Compound & Space group & System & Theory & c-axis κ$_{l}$ at T = 300 K obtained by solving the BTE at the HSE06 level [W/m-K] \\
\hline
BiO(PO4) & P212121 & temperature: 300 & HSE06 & 3.40 \\